Computed values

Task: estimate the PET-OMat-S (machine-learned potential) result for orthorhombic SrLi2Ni [Cmcm].
Answer: bulk modulus 26 GPa

Task: estimate the MACE-MPA-0 (machine-learned potential) result for CdHfNbC [P2/m].
Answer: bulk modulus 120 GPa

Q: What does PET-OMat-S (machine-learned potential) give for monoclinic TiMo3W2PtIr [Pm]?
A: The bulk modulus is 250 GPa.

Task: estimate the r²SCAN result for rhombohedral CdHg3Te4 [R3m].
Answer: bulk modulus 40 GPa

Q: What does SevenNet-l3i5 (machine-learned potential) give for body-centered tetragonal NbO2 [I4_1/a]?
A: The bulk modulus is 212 GPa.
Experimentally, it has a bulk modulus of 235 GPa.

Q: What does PET-OMat-S (machine-learned potential) give for Li2SiSeO6 [R3]?
A: The bulk modulus is 94 GPa.

Q: What does PET-OMat-S (machine-learned potential) give for rhombohedral NiFe2TiO6 [R3]?
A: The bulk modulus is 182 GPa.

Task: estimate the SevenNet-l3i5 (machine-learned potential) result for GdCuIn [P-62m].
Answer: bulk modulus 71 GPa

Q: What does GGA-PBEsol give for triclinic KSeO4 [P-1]?
A: The bulk modulus is 17 GPa.

Task: estimate the GGA-PBEsol result for Au2InGaTe4 [I-42m] (on the lattice of Ag2InGaTe4).
Answer: bulk modulus 50 GPa

Task: estimate the PET-OMat-S (machine-learned potential) result for LaGdNi4Ga2 [P-6m2].
Answer: bulk modulus 80 GPa

Q: What does GAM give for trigonal LaBiCu2O4 [P-3m1] (in the LaYCu2O4 lattice)?
A: The bulk modulus is 116 GPa.

Q: What does GGA-PBEsol give for Na2Ta2Se3S [P3m1]?
A: The bulk modulus is 74 GPa.

Q: What does HSE give for AgAlSe2 [P42/m]?
A: The bulk modulus is 6 GPa.

Task: estimate the MACE-MPA-0 (machine-learned potential) result for rhombohedral Cs2FeSe2O6 [R-3m].
Answer: bulk modulus 31 GPa

Q: What does PET-MAD-S 1.6 (machine-learned potential) give for AuCuIn2Sn4 [P3m1]?
A: The bulk modulus is 60 GPa.